Calculated properties

a free-standing (101) film of 6 cation layers cut from tetragonal (P42/nmc) Hf0.5Zr0.5O2, indexed on a 3.6 × 3.6 × 5.2 Å cell, Hf and Zr in alternate planes, with 2 H2O taken up on each face, doped with 2 N for O and 1 O vacancy per 45 Å² cell, dopants in the outermost cation layer at the face with the higher vacuum level before doping by LDA on r²SCAN+rVV10 geometries (remark: the same calculation in r2SCAN+rVV10 missed its lab check) => seg. energy w.r.t. film centre (negative = favourable) -1.184 eV per N